SrY$_{2}$Se$_{4}$ in P2/m by HSE06 -> unit cell dimension a 7.044 angstrom, cell parameter along the b axis 4.175 angstrom, lattice parameter c 7.558 angstrom, ρ$_{calc}$ 4.551 g/cm^3, ⟨d$_{NN}$⟩ 2.878 angstrom, conventional unit cell angle β 107.4 degrees; vs experimental value: SrY2Se4 (CaFe2O4 type, Pnma): density = 5 g/cm³ (X-ray density)